DFT results

Nb3CN2 (Amm2) by DFT (PBEsol) -> density of states within about 0.2 eV of the Fermi level 0.261 states/eV per atom, shear modulus (Hill average) 162.8 GPa, Young's modulus (Hill average) 411.7 GPa, Poisson's ratio (Hill average) 0.265, longitudinal speed of sound in a polycrystal 8.137 km/s, transverse speed of sound in a polycrystal 4.604 km/s
BaMgAl3 (I-4m2), on the lattice of BaMgGa3 by HISS -> density of states within about 0.2 eV of the Fermi level 0.280 states/eV per atom
C2 N3 Zr5 (P-6m2, no. 187) by WC -> density of states within about 0.2 eV of the Fermi level 0.524 states/eV per atom
C1 Y2 (P-3m1, no. 164) by HSE03+SOC -> density of states within about 0.2 eV of the Fermi level 0.736 states/eV per atom, mean Fermi velocity 2.432 10⁵ m/s
B4 Ta1 W3 (Pmm2, no. 25) by hybrid DFT (HSE06) -> density of states within about 0.2 eV of the Fermi level 0.295 states/eV per atom
Al3 Rh2 (P-3m1, no. 164) by TM -> density of states within about 0.2 eV of the Fermi level 0.576 states/eV per atom
Al1 Ca1 La1 Pt1 (R3m, no. 160) by DFT (PBEsol) -> density of states within about 0.2 eV of the Fermi level 1.104 states/eV per atom, shear modulus (Hill average) 7.49 GPa, Young's modulus (Hill average) 20.49 GPa, elastic constant C11 68.65 GPa, elastic constant C12 47.10 GPa, elastic constant C13 18.19 GPa
Ag1 Sn2 Te3 (Immm, no. 71), +1% [010] uniaxial strain by HSE03 -> density of states within about 0.2 eV of the Fermi level 0.357 states/eV per atom, energy relative to the unstrained cell 0.611 meV/atom, uniaxial stress, positive in tension 0.811 GPa